Computed values

DFT-r2SCAN predicts that Sr₅Pb₃F (space group Fmmm, #69) has a density of states within about 0.4 eV of the Fermi energy of 0.567 states/eV per atom.
DFT-PBEsol gives the (010) surface of Ta₅W (space group Cmmm, #65) (film 6.9 angstroms in thickness) a density of states within about 0.2 eV of the Fermi energy of 1.198 states/eV per atom.
r2SCAN+SOC gives a neutral ruthenium-site vacancy (6-fold site) in La₈Ru₃Pt₂ (space group P1̄, #2) (26-atom supercell) a density of states within about 0.4 eV of the Fermi energy of 0.768 states/eV per atom.
DFT-PBEsol predicts that a (112̄0)-cut slab of PtNiO₂ (film thickness ~7 Å, plane indexed on the ordered lattice, Co replacing the outermost Ni atoms) has a density of states within about 0.2 eV of the Fermi energy of 0.645 states/eV per atom, a degree of spin polarisation around EF of -17.68 % and a maximum local spin moment of 1.341 μB.
DFT-r2SCAN predicts that zinc incorporated on the bismuth sublattice in tetragonal scheelite BiVO₄ (25% Zn doping) has an a-axis lattice constant of 5.038 Å, a c of 11.43 Å and a change in cell volume per atom of -4.804 %.
DFT-HSE06 gives sulfur incorporated on the oxygen sublattice (site 2 of 3) in NaGeSbO₅ (space group C2/c, #15) (site fraction 1/20) an a-axis lattice constant of 6.939 Å, a b-axis lattice constant of 8.988 Å, a c of 7.360 Å, an average distance from the dopant atom to the nearest neighboring atom of 2.132 Å and a change in cell volume per atom of 3.941 %.
DFT-r2SCAN gives neutral antisite platinum on the niobium sublattice in Nb₂Pt₉Au (space group P4/mmm, #123) (24-atom supercell) an average outward breathing displacement of the defect's nearest neighbours of 0.024 Å and a displacement d_max of the most displaced host atom of 0.103 Å.
PET-OMat-S (machine-learned potential) gives Cu₄C₄N₄Se₃S (space group R3m, #160) a GH of 16.63 GPa, a VRH-averaged elastic modulus E of 44.19 GPa, an elastic tensor component C11 of 51.05 GPa, an elastic tensor component C12 of 25.20 GPa, an elastic tensor component C13 of 25.76 GPa and an elastic tensor component C33 of 184.6 GPa.
DFT-r2SCAN predicts that the (100) surface of Cs₃ReO₄ (space group I4̄2m, #121) (film 10.1 angstroms in thickness) has an average nearest-neighbor distance of 2.255 Å, an extent of the slab's atomic coordinates along the surface normal of 8.895 Å and a closest atom–atom distance of 1.802 Å.
rSCAN predicts that RhAl₂ (space group Fm3̄m, #225) has a density of states within about 0.4 eV of the Fermi energy of 0.433 states/eV per atom.
DFT-PBEsol gives gallium incorporated on the germanium sublattice in Mn₄Fe₂GeSi (space group P4̄m2, #115) (site fraction 1/4) (remark: doubtful) a density of states within about 0.4 eV of the Fermi energy of 0.763 states/eV per atom, a degree of spin polarisation around EF of 57.28 %, a net magnetic moment of the simulation cell (spin only) of 15.5 μB and a maximum local spin moment of 2.359 μB.
DFT-HSE06 predicts that the (100) surface of SrTiNiAs₂ (space group I4̄m2, #119) (film 5.9 angstroms in thickness) has a work function of 3.84 eV.
PET-OMat-S (machine-learned potential) predicts that the (010) surface of MnAlSi (space group Pnma, #62) (film 6.0 angstroms in thickness) has a surface energy γ of 2.27 J m-2.
DFT-r2SCAN predicts that a neutral F vacancy (next to 1 Cr) in Ag2CrGaF8 (space group Cmmm) (24-atom cell) has a displacement d_max of the most displaced host atom of 0.272 Å.
DFT-PBEsol gives bismuth incorporated on the antimony sublattice in GaAl₃Sb₄ (space group I4̄2m, #121) (site fraction 1/20) a substitution energy E_sub of 0.47 eV.
DFT-HSE06 predicts that neutral interstitial tin in TiSnPt₂S₈ (space group P3m1, #156) (36-atom supercell) (remark: doubtful) has a maximum local spin moment of 0.364 μB.